We ran HISS on O vacancy with 2 added F atoms near the amorphous HfO₂/amorphous InGaZn₄O₇ interface (z = 6.7 Å into amorphous InGaZn₄O₇, with z = 0 at interface 1) (remark: one site in one model; a lower structure may be missing; a nearby site is lower; a lower state of another sort isn't counted; not checked against measurements) and found that its total binding energy with respect to 2 isolated F atoms (positive = stable), Fermi level at the a-InGaZn₄O₇ valence band edge is 2.27 eV, its binding energy against dissociation into 2 free F atoms (positive = bound), at EF = EV + Eg/2 of amorphous InGaZn₄O₇ is 5.67 eV and its total energy gain from adding 2 free F atoms, with the Fermi level at the bottom of the conduction band of amorphous InGaZn₄O₇ is 9.06 eV. We ran RPBE on S substituting for Sc at the Σ5 (310)[001] symmetric tilt grain boundary in L12 Al3Sc (one solute atom per 1.06 nm²) (remark: not checked against measurements) and found that its free-surface minus interface segregation energy per solute atom (Rice-Wang, negative = embrittling), with the most stable site on either fracture surface is -2.01 eV. When the C_O–As_Si pair in quartz (SiO₂) (space group P3₂21) (charge 0, spin 1/2, about C1 symmetry, nucleus: As with 2 O at 1.79 to 1.80 Å and 1 C at 1.89 Å, part of the defect, 1.89 Å from the atom with the most spin) is calculated with r²SCAN on HSE06 geometries (remark: the isotropic part lacks core polarization; in a test radical the isotropic part was over 25% off the all-electron value), the ⁷⁵As isotropic hfcc is -3.83 MHz and the axial hyperfine interaction parameter b for ⁷⁵As (where A∥ = a + 2b) is -18.3 MHz. We ran LAK on CdCoLa₄ (space group F4̄3m) (geometry optimized at the r²SCAN level) and found that its areal ballistic conductance for transport normal to the (001) plane is 0.165 ×10¹⁵ S/m², its areal ballistic conductance for transport normal to the (110) plane is 0.161 ×10¹⁵ S/m² and its areal ballistic conductance for transport normal to the (111) plane is 0.162 ×10¹⁵ S/m². When an isolated pair of neutral I and Hf atoms (lowest electronic state found, head-on collision, by centre-of-mass energy) is calculated with scalar-relativistic r²SCAN (remark: not checked against measurements), the turning-point distance for a collision energy of 300 eV is 0.997 Å, the turning-point distance for a collision energy of 1000 eV is 0.743 Å and the turning-point distance for a collision energy of 3000 eV is 0.548 Å. When an O atom (bonded to 1 In, 2 Ga and 1 Zn; 2.29 Å from the defect) at interstitial H (charge -1; as a hydroxyl; nearest metals Zn at 2.5 Å, Ga at 2.6 Å, In at 2.7 Å, Zn at 2.8 Å and Ga at 3.0 Å) in low-density amorphous InGaZnO₄ (5.53 g/cm³) is calculated with DFT-r2SCAN (remark: such values missed their lab check; a learned potential made the glass; the structure isn't a minimum in HSE06; metals trap two of the electrons, and in HSE06 such forms are almost never as stable as charge +1; includes a lasting rearrangement of the glass), the oxygen-17 quadrupolar coupling C_Q is -2.14 MHz and the η (EFG) is 0.77. We ran ωB97M-V/C-PCM//B3LYP-D4 on the wet-etch step in which aqueous F⁻ breaks the Si-O bond of SiH₂(OH)-OSiH₃ (a cluster representing HSQ) (plus 3 explicit H2O, etchant conc. 1 M, proceeding associatively) (remark: this method missed its lab check; no saddle was found, so a constrained structure stands in for it) and found that its Gibbs free energy of TS2 (Si–O bond cleavage) relative to the separated reactants at 25 °C is 56.8 kJ mol⁻¹. When the reaction HfCpCl3 → C5H4Cl3Hf* + H* (by C-H scission; HfCpCl3 = trichloro(cyclopentadienyl)hafnium) at a full inhibitor layer of butanethiol (bound by BuSH → C4H9S* + ½ H2; 5.7 per nm²), less one molecule per cell, on clean ruthenium (0001) surface (surface cell area 1.57 nm²) is calculated with optB88-vdW//r²SCAN+rVV10 (remark: not checked against measurements; an unconfirmed saddle), the ΔE‡ relative to the separated reactants is 0.68 eV, the activation energy Ea referenced to the adsorbed state is 1.40 eV and the change in transition-state energy on inhibition, inhibited minus uninhibited, most favourable site on each surface is 2.40 eV. When the aqueous half-reaction [Fe(C2H7NO)(H2O)5]³⁺ + e⁻ ⇌ [Fe(C2H7NO)(H2O)4]²⁺ + H2O (ligand, in any protonation state: ethanolamine) is calculated with ωB97M-V/C-PCM//B3LYP-D4 with no outer waters and a literature proton hydration energy (remark: the same calculation in ωB97M-V/SMD missed its lab check), the standard electrode potential relative to the standard hydrogen electrode (SHE) is 1.93 V. When the gas-phase reaction AuCl(NMe3) → AuCl + NMe3 is calculated with CCSD(T)//PBE0-D3(BJ), the bond strength as the dissociation enthalpy at T = 298 K is 214.1 kJ mol⁻¹. We ran transition-state theory on ωB97M-V//r²SCAN+rVV10 on the reaction [C5H5N]H* + HfCl4 → [C5H5N]HfCl3* + HCl at a full inhibitor layer of pyridine (bound by pyridine + H* → C5H6N*; 1.4 per nm²) on amorphous TiO₂ with 4.1 OH per 100 Å² of surface (1.46 nm² supercell, gas pressure 10 Pa) (remark: not checked against measurements; a lower path may exist; an unconfirmed saddle; one patch of a glass that a learned potential made; the reference layer relaxed to a lower form; with estimated vibrations) and found that its log10 of the net rate per site in s⁻¹ at 150 °C, for this reaction in the absence of competing ones is -7.4, its log10 of the net rate per site in s⁻¹ at 250 °C, for this reaction in the absence of competing ones is -3.5 and its log10 of the net rate per site in s⁻¹ at 350 °C, for this reaction in the absence of competing ones is -0.9. We ran binary-encounter-Bethe (BEB) theory on Hartree-Fock orbitals with an ωB97M-V threshold on gaseous Ta(OEt)4 (name: tetraethoxotantalum) (remark: not checked against measurements; Hartree-Fock's electronic state may differ from DFT's) and found that its electron-impact total ionization cross section (TICS) at 50 eV is 28.4 Å², its electron-impact total ionization cross section (TICS) at 70 eV is 31.0 Å², its electron-impact total ionization cross section (TICS) at 100 eV is 30.9 Å², its electron-impact total ionization cross section (TICS) at 200 eV is 25.3 Å², its electron-impact total ionization cross section (TICS) at 500 eV is 15.2 Å² and its electron-impact total ionization cross section (TICS) at 1000 eV is 9.31 Å². When the aqueous equilibrium [MoO2(HPO4)(OH)(H2O)2]⁻ ⇌ [MoO2(PO4)(OH)(H2O)]²⁻ + H2O + H⁺ (ligand, in any protonation state: phosphate) is calculated with DLPNO-CCSD(T)/CBS//B3LYP-D4 plus ωB97M-V/SMD solvation with no outer waters and a literature proton hydration energy (remark: the same calculation in ωB97M-V/SMD missed its lab check; the method's mean absolute error on like measurements is 4.4 log units), the acid dissociation exponent at 25 °C is 5.9. When the Oᵢ–C_Al pair in alpha-Al₂O₃ (space group R3̄c) (charge 0, spin 1/2, about C1 symmetry, nucleus: O with 1 C at 1.20 Å, part of the defect, 1.84 Å from the atom with the most spin) is calculated with DFT-HSE06 (remark: this charge is never the stable one), the isotropic ¹⁷O HFCC is -135 MHz, the ¹⁷O anisotropic HFCC A_aniso (A∥ = A_iso + 2A_aniso) is -46.8 MHz, the e²qQ/h for ¹⁷O is 8.37 MHz, the quadrupole asymmetry parameter is 0.47, the site spin magnetisation (Voronoi-cell integration) is 0.244 electrons and the spin-up minus spin-down s occupation in the atom's PAW sphere is 0.017 electrons. When the splitting of an adsorbed N₂ molecule into 2 N adatoms on Mo(321) is calculated with optB88-vdW//rev-vdW-DF2 (remark: not checked against measurements), the ΔEr (each adsorbed species calculated separately) is -1.53 eV. We ran DFT-r2SCAN on an O atom (bonded to 4 Zn; 3.57 Å from the defect) at interstitial H (charge -1; as a hydroxyl; nearest metals Zn at 2.2 Å, Zn at 2.3 Å, Zn at 2.4 Å, Zn at 2.6 Å and In at 2.8 Å) in amorphous In-Zn-O with In:Zn = 1:3 (remark: such values missed their lab check; a learned potential made the glass; it may ionize in a larger cell; metals trap two of the electrons, and in HSE06 such forms are almost never as stable as charge +1) and found that its oxygen-17 quadrupolar coupling C_Q is 2.39 MHz and its η (EFG) is 0.20. When the reaction 1/2 [IrCl3]2(g) + 5/4 SiH3Cl(g) → IrSi(s) + 1/4 SiHCl3(g) + 7/2 HCl(g) is calculated with rev-vdW-DF2 (remark: this method missed its lab check, putting depositions too far uphill), the ΔE_rxn (electronic) is -3.09 eV, the ΔrG at 200 °C, pi = 1 bar for every gas is -4.29 eV, the ΔrG at 300 °C, pi = 1 bar for every gas is -4.53 eV and the ΔrG at 400 °C, pi = 1 bar for every gas is -4.77 eV. We ran DFT-r2SCAN on NiAl (CsCl prototype), Σ3 (111)[11̄0] symmetric tilt grain boundary, Ti on Al site (solute swapped for an Al atom 1.8 Å from the plane of the boundary, one per 0.57 nm² of boundary area) (remark: not checked against measurements) and found that its energy change on moving the solute from a substitutional site in bulk NiAl to the segregation site is -0.36 eV. We ran HSE06 on r²SCAN+rVV10 geometries on 2H-phase WS₂ (P63/mmc) with 1.56% P-for-S substitution (dopant concentration 5.7×10²⁰ cm⁻³) (layered bulk, neutral dopants in a periodic supercell, undoped r2SCAN+rVV10 lattice parameters, without SOC) (remark: this method missed its lab check) and found that its optical (conductivity) effective mass of holes in the c direction (undoped host, RBA, same carrier density) is 0.861 mₑ and its rigid-band in-plane (⊥ c) optical effective mass of the undoped host at the same hole density is 0.659 mₑ. We ran r²SCAN+rVV10 on a free-standing (011) film of 8 cation layers cut from monoclinic (P21/c) Hf0.5Zr0.5O2 (Hf and Zr in alternate planes, with 3 H2O taken up on each face per 38 Å² cell) (remark: not checked against measurements; sensitive to the arrangement of H) and found that its mean cation–anion bond length in cation layer 7 (numbered from the higher-vacuum-level side) is 2.120 Å and its mean cation–anion bond length in cation layer 8 (numbered from the higher-vacuum-level side) is 2.133 Å. When the gas-phase reaction Mg(OSiMe3)2 → Mg(OSiMe3) + OSiMe3 is calculated with CCSD(T)//PBE0-D3(BJ) (remark: not checked against measurements), the bond strength as the dissociation enthalpy at T = 298 K is 491.3 kJ mol⁻¹. When the reaction [CoCl2]2(g) + 2 SiH2Cl2(g) → Co2Si(s) + SiCl4(g) + 4 HCl(g) is calculated with r²SCAN+rVV10//rev-vdW-DF2 (remark: this method missed its lab check, putting depositions too far uphill), the ΔE_rxn (electronic) is -1.62 eV, the ΔrG at 200 °C, pi = 1 bar for every gas is -2.34 eV, the ΔrG at 300 °C, pi = 1 bar for every gas is -2.48 eV and the ΔrG at 400 °C, pi = 1 bar for every gas is -2.62 eV. When a Rhᵢ center in β-Si₃N₄ (space group P6₃/m) (spin state with total moment 1 μB for defect charge +2 and 2 μB for defect charge +1) is calculated with DD-r²SCAN, the offset ΔQ of the potential energy curve minima for charge states +2 and +1 is 1.55 amu^½ Å and the max. atomic displacement, +2/+1 is 0.17 Å. When the reaction AsH3 → AsH2* + H* (with the H going to the surface's O) on amorphous HfO₂ with 6.7 OH per 100 Å² of surface (surface cell area 1.19 nm²) is calculated with HSE06-D3(BJ)//r²SCAN+rVV10 (remark: not checked against measurements; one patch of a glass that a learned potential made; other bonds change too), the adsorbed-product state energy with respect to the isolated reactants is -0.11 eV.